[r²SCAN+rVV10] InLiSnTe₄ in I4̄, No. 82: total magnetic moment per atom = 0.00 Bohr magnetons per atom